{"formula": "Nb₂Tl", "sg": "I4/mmm", "xc": "optB88-vdW", "formation energy [eV/atom]": 0.23}
{"formula": "Mg2ZrCu", "sg": "P4/mmm", "xc": "r²SCAN", "formation energy [eV/atom]": 0.02}
{"formula": "Ni₂AuPb", "sg": "Fm-3m", "xc": "BEEF-vdW", "formation energy [eV/atom]": 0.14}
{"formula": "CaAl₂SiGeO₈", "sg": "P3", "xc": "GGA-PBEsol", "formation energy [eV/atom]": -2.75}
{"formula": "La₂Pd₂GeAs", "sg": "P-6m2", "xc": "rev-vdW-DF2", "formation energy [eV/atom]": -1.07}
{"formula": "MgSc₂Ta", "sg": "Cmmm", "xc": "HSE06", "formation energy [eV/atom]": 0.04}
{"formula": "NiFe₃", "sg": "Pmmm", "xc": "r2SCAN+rVV10", "remark": "doubtful: it includes the strain energy of another functional's geometry", "formation energy [eV/atom]": 0.03}
{"formula": "Cd₂SiO₄ (cadmium orthosilicate)", "sg": "C2/m", "xc": "SevenNet-l3i5+D3(BJ) (machine-learned potential)", "formation energy [eV/atom]": -1.63}
{"formula": "La₂IrCuC", "sg": "P4/mmm", "xc": "SevenNet-0 (machine-learned potential)", "formation energy [eV/atom]": -0.32}
{"formula": "BaSr4", "sg": "R-3m", "xc": "AM05", "formation energy [eV/atom]": -0.04}
{"formula": "Ba₂Sr₂AsSe₂I", "sg": "P2/m", "xc": "rev-vdW-DF2", "formation energy [eV/atom]": -1.81}
{"formula": "YMnIr2Al", "sg": "I-4m2", "xc": "GGA-PBEsol", "remark": "not the ground state", "formation energy [eV/atom]": -0.54}
{"formula": "Li₄OBrI", "sg": "I4mm", "xc": "LDA", "remark": "doubtful: it includes the strain energy of another functional's geometry", "formation energy [eV/atom]": -1.81}
{"formula": "HfZrAl₄", "sg": "F-43m", "xc": "SCAN", "formation energy [eV/atom]": -0.53}
{"formula": "MgPb2S3", "sg": "Immm", "xc": "GGA-PBEsol", "formation energy [eV/atom]": -0.82}
{"formula": "Pd₆In₃Tl₂Ga", "sg": "Cmmm", "xc": "HSE06", "formation energy [eV/atom]": -0.56}
{"formula": "MgPb₃SnTe₅", "sg": "R3m", "xc": "r²SCAN", "formation energy [eV/atom]": -0.54}
{"formula": "Hf₃SnSe₈", "sg": "P2", "xc": "TPSS", "remark": "doubtful: it includes the strain energy of another functional's geometry", "formation energy [eV/atom]": -0.99}
{"formula": "KLiTlSb", "sg": "R3m", "xc": "r2SCAN-L", "formation energy [eV/atom]": -0.46}
{"formula": "Ba₃SnO", "sg": "Imma", "xc": "optPBE-vdW", "formation energy [eV/atom]": -1.58}
{"formula": "Ta2GeSi3", "sg": "Cm", "xc": "TM", "remark": "doubtful: it includes the strain energy of another functional's geometry", "formation energy [eV/atom]": -0.52}
{"formula": "Cu₂Au", "sg": "Cmcm", "xc": "r²SCAN", "formation energy [eV/atom]": -0.03}
{"formula": "In₃AlP₂Sb₂", "sg": "P3m1", "xc": "MS-PBEl", "formation energy [eV/atom]": -0.16}
{"formula": "YIrSi₃", "sg": "I4mm", "xc": "OFR2", "formation energy [eV/atom]": -0.79}
{"formula": "Ta₂W₃Ru₄", "sg": "P-3m1", "xc": "GGA-PBEsol", "formation energy [eV/atom]": 0.06}
{"formula": "IrRh2Al3", "sg": "Cmmm", "xc": "HSE06", "formation energy [eV/atom]": -1.30}
{"formula": "CoGe₂ (cobalt digermanide)", "sg": "I4/mcm", "xc": "LDA", "formation energy [eV/atom]": -0.24}
{"formula": "CaYIrRh₃", "sg": "R3m", "xc": "PET-OMAD-S (machine-learned potential)", "formation energy [eV/atom]": -0.58}
{"formula": "Pd₂NiSn", "sg": "Fm-3m", "xc": "HSE06", "formation energy [eV/atom]": -0.45}
{"formula": "Pb₂In₂STe₄", "sg": "R3m", "xc": "r2SCAN+rVV10", "formation energy [eV/atom]": -0.42}
{"formula": "Ta₂Al₃", "sg": "Fdd2", "xc": "PET-OMAD-S (machine-learned potential)", "formation energy [eV/atom]": -0.23, "observed": "Ta2Al3 (phase not stated): formation enthalpy -94.6 kJ/mol (298 K, Knudsen effusion mass spectrometry)"}
{"formula": "BaPt₄Ga", "sg": "F-43m", "xc": "r2SCAN+SOC", "formation energy [eV/atom]": -0.46}